DFT results

B4 magnesium selenide, under biaxial strain of -3% in the (10-10) plane; MN12-SX; computed band gap: 3.72 eV [experiment: unstrained MgSe (zinc blende, F-43m): band gap 4.05 eV (300 K)]
Ba2BiI (R-3m); PET-OMAD-S (machine-learned potential); ΔE_f: -1.37 eV/atom
YCsS2 (R-3m); r2SCAN meta-GGA; ε(0): 11.6
ScSr2SbO6 (Fm-3m); r2SCAN meta-GGA; highest Gamma-point phonon wavenumber of the calculated cell: 824.4 cm^-1
PdNaCsH2 (I4mm), under biaxial strain of -0.75% in the (001) plane; MACE-MPA-0 (machine-learned potential); volume per atom: 22.5 A^3/atom
InB4P3As2 (R3m), under an applied pressure of 1.5 GPa; DFT (PBEsol); average DOS within approximately ±0.2 eV of the Fermi level: 0.173 states/eV per atom
Y2Ba2AsP (Imma); HSE06 hybrid DFT; average DOS within approximately ±0.4 eV of the Fermi level: 0.618 states/eV per atom
Mg2C3 (magnesium sesquicarbide) (Pnnm), +2.25% shear deformation between [001] and [010]; r2SCAN meta-GGA; lowest ω_opt(Γ) (< 0 if imaginary): 110.0 cm^-1; relative permittivity ε_r (electronic contribution, averaged over directions): 5.152; isotropically averaged refractive index n(λ → ∞): 2.270